First-principles data

[HSE06 (partly with r2SCAN force constants) + T-matrix and Boltzmann transport] α-Al2O3 (R-3c), F on O's site, charge -1, F relaxed off the site, like an interstitial beside a vacancy, no free-carrier scattering, 1e20 defects/cm³, averaged over directions (remark: the same calculation in r2SCAN missed its lab check on dopants that give free carriers): lattice thermal conductivity at 300 K (with only the defect's mass change) = 37.3 W/(m K)
[PBE0-D3(BJ)/SMD//B3LYP-D4] OH⁻-mediated Ge–Si bond scission in the SiGe model cluster Ge(SiH3)2F-SiH3 in water, 3 additional explicit H₂O, etchant at 1 mol L⁻¹, associative reaction path (remark: this method missed its lab check): Gibbs energy of the reactant complex relative to the separated reactants (25 °C) = 21.3 kJ/mol, Gibbs energy of the first transition state relative to the separated reactants (Ge-O forms and 2 H transfers, 25 °C) = 32.3 kJ/mol, Gibbs energy of the first intermediate relative to the separated reactants (adduct, 25 °C) = -7.5 kJ/mol, Gibbs energy of the second transition state relative to the separated reactants (Ge-Si breaks, 25 °C) = 110.1 kJ/mol, Gibbs energy of the second intermediate relative to the separated reactants (with the bond broken and a new group on the center, 25 °C) = 83.0 kJ/mol, Gibbs energy of the third transition state relative to the separated reactants (H transfer, 25 °C) = 87.6 kJ/mol
[RPBE//r2SCAN+rVV10] monolayer MoS2, after adsorbing 8.6 Cl per nm², removal of one surface atom as MoCl5(g), 1.40 nm² cell (remark: not checked against measurements; a rebuilt layer, which a real surface needn't reach; an upper bound): removal energy (at the easiest site found, with any ligands taken from the surface) = -0.30 eV
[harmonic transition-state theory on RPBE//rev-vdW-DF2] SiBr2Cl2* dissociation to SiBr2Cl* + Cl* over the hexagonal MoSi2(10-11) surface with Si termination (remark: the reactant is unbound in this method, so this means little): log10 of the forward rate constant in s⁻¹ (200 °C) = 1.6, log10 of the forward rate constant in s⁻¹ (300 °C) = 3.5, log10 of the forward rate constant in s⁻¹ (400 °C) = 4.8
[r2SCAN] glassy InGaZnO4, In atom (bonded to 5 O; 2.57 Å from the defect) at interstitial H (charge +1; as a hydroxyl; nearest metals In at 2.6 Å, Ga at 2.7 Å, Zn at 2.7 Å, Zn at 2.8 Å and Ga at 3.0 Å) (remark: not checked against measurements; a learned potential made the glass; without the cell's charged background, about 0.2 eV higher per unit of positive charge; with the core hole its sign may differ): initial-state In 1s binding-energy shift (relative to its element's mean in the defect-free film) = 0.30 eV, initial-state In 1s binding-energy shift (relative to the same atom without the defect) = 0.04 eV
[rev-vdW-DF2] PF3(ads) on Mo3Si(110) with Si termination (remark: this method missed its lab check on binding energies): harmonic free energy of adsorption at 10 Pa (200 °C) = -0.16 eV, harmonic free energy of adsorption at 10 Pa (300 °C) = 0.08 eV, harmonic free energy of adsorption at 10 Pa (400 °C) = 0.33 eV
[r2SCAN molecular dynamics] Si3N4 (trisilicon tetranitride), N PKA, β-phase Si3N4, 20.6 eV primary knock-on atom from a site off the C3 axes, 3-fold coordinated by Si, 182-atom simulation cell at 0 K, launched in the [-0.17 0.03 0.14 1] direction, 56° from head-on with a bonded neighbour, aimed to miss the Si atom 1.0 Å ahead by 1.4 Å, one run: potential energy over the perfect crystal's (at 26.14 fs) = 13.44 eV, potential energy over the perfect crystal's (at 39.57 fs) = 15.58 eV, potential energy over the perfect crystal's (at 59.74 fs) = 15.69 eV, potential energy over the perfect crystal's (at 87.72 fs) = 16.23 eV, potential energy over the perfect crystal's (at 129.63 fs) = 15.10 eV, potential energy over the perfect crystal's (at 195.42 fs) = 13.94 eV
[PBE0-D3(BJ)//ωB97X-D3(BJ)] the gas-phase ion-pair formation e⁻ + Zn(O2CH)2 → Zn(O2CH)⁺ + O2CH⁻ + e⁻ (remark: not checked against measurements): thermochemical threshold energy at 0 K = 9.28 eV
[PBEsol on rescaled r2SCAN geometries] Pd2Si (dipalladium silicide) (P-62m), hydrogen trapped by the palladium vacancy, the lowest of the inequivalent Pd sites, H next to 2 Pd, including the vacancy's formation, H taken from H2 gas, removed Pd referred to the pure element (remark: not checked against measurements): solution energy (without zero-point energy) = 1.86 eV, solution energy (with zero-point energy from r2SCAN) = 1.89 eV
[optB88-vdW//rev-vdW-DF2] adsorbate layer of NH on Mo5Si3(110) with Si termination, surface cell area 1.01 nm² (remark: not checked against measurements): mean formation energy per adsorbate (1.0 per nm², against NH3(g) and H2(g)) = -0.94 eV, mean formation energy per adsorbate (4.0 per nm², against NH3(g) and H2(g)) = -0.76 eV, mean formation energy per adsorbate (6.0 per nm², against NH3(g) and H2(g)) = -0.67 eV, mean formation energy per adsorbate (8.0 per nm², against NH3(g) and H2(g)) = -0.64 eV, mean formation energy per adsorbate (9.9 per nm², against NH3(g) and H2(g)) = -0.54 eV
[scalar-relativistic MP2] an isolated pair of neutral Nb and Hg atoms, lowest electronic state found, head-on collision, by centre-of-mass energy (remark: not checked against measurements): distance of closest approach (at 1 eV) = 2.252 Å, distance of closest approach (at 3 eV) = 2.064 Å, distance of closest approach (at 10 eV) = 1.797 Å, distance of closest approach (at 30 eV) = 1.525 Å, distance of closest approach (at 100 eV) = 1.227 Å, distance of closest approach (at 300 eV) = 0.978 Å
[transition-state theory on optB88-vdW//r2SCAN+rVV10] model native oxide of Mo: a-MoO3, 4.1 OH nm⁻², reaction [C4H9S]* + MoO2Cl2 → Cl* + [C4H9S]MoO2Cl at a full inhibitor layer of butanethiol (bound by BuSH + OH* → C4H9S* + H2O; 4.1 per nm²), less one molecule per cell,, 1.46 nm² slab cell, gas phase at 10 Pa (remark: not checked against measurements; from a constrained structure, not a true saddle; in the adsorbed product the ligand only bridges to the surface; its electronic state is in doubt; one patch of a glass that a learned potential made; with estimated vibrations): log10 of the net rate per site in s⁻¹, ignoring competing reactions (250 °C) = -2.1, log10 of the net rate per site in s⁻¹, ignoring competing reactions (400 °C) = -1.7, log10 of the net rate per site in s⁻¹, ignoring competing reactions (550 °C) = -1.3
[r2SCAN+rVV10//rev-vdW-DF2] Ta(CH2)(CH3)(ads) on Al3Ta(110) with Al termination (remark: the same calculation in rev-vdW-DF2 missed its lab check): formation energy (against Ta(s), CH4(g) and H2(g)) = 2.17 eV
[transition-state theory on r2SCAN+rVV10 (no better than guessing on published processes)] bare W(110) versus methylated amorphous SiO2 (a model of SiOCH), with 2.8 Si-CH3 and 1.4 OH per nm², initial uptake of pentakis(dimethylamido)tantalum after the inhibitor (dimethylamino)trimethylsilane (100 Pa; a layer with a one-molecule gap in each cell wherever it stays, which leaves SiOCH with none), precursor at 10 Pa (remark: this method missed its lab check on sticking probabilities; first steps on ideal surfaces, not a film's selectivity; one patch of a glass that a learned potential made; the limits are for a further step that takes 1 s or no time; the slab may have a lower form; this approach missed its lab check on selectivity; uptake on W(110) is rough): lower limit of log10 of the uptake rate on W(110) over that on SiOCH (150 °C) = -9.4, lower limit of log10 of the uptake rate on W(110) over that on SiOCH (250 °C) = -11.9, lower limit of log10 of the uptake rate on W(110) over that on SiOCH (350 °C) = -13.4, upper limit of log10 of the uptake rate on W(110) over that on SiOCH (150 °C) = -6.6, upper limit of log10 of the uptake rate on W(110) over that on SiOCH (250 °C) = -7.3, upper limit of log10 of the uptake rate on W(110) over that on SiOCH (350 °C) = -7.7
[ωB97M-V//r2SCAN+rVV10] chlorinated rutile TiO2(110) surface with 2.6 terminal and 2.6 bridging Cl atoms per nm², etch step *TiCl2 + *O + HF(g) + H2O(g) → *TiCl2-F + *O-H + H2O(g) (HF splitting its H-F bond over TiCl2 and O, with H2O as the proton's relay), site with one Ti having initial d(Ti–O) = 1.83, 1.84, 1.96, 2.01 Å and d(Ti–Cl) = 2.47, 2.50 Å, cell area 1.15 nm² (remark: not checked against measurements; a barrierless path may exist; a higher saddle may lie on the way; includes the strain of a crowded layer; sensitive to the slab's thickness; the barrier may be largely the molecule's release from another site; the saddle covers only a later part of the step): activation barrier (from the adsorbed state) = 1.16 eV, transition-state energy (relative to the separated reactants) = -1.05 eV
[r2SCAN+rVV10] (110) facet of α-PdCl2, reaction Pd* + 2 Cl* + Hacac(g) → Pd vacancy + PdCl(acac)(g) + HCl(g) at a top Pd atom (originally bonded to 4 Cl), 1.55 nm² surface cell (remark: this method missed its lab check on which materials etch): overall reaction energy per atom removed = 4.70 eV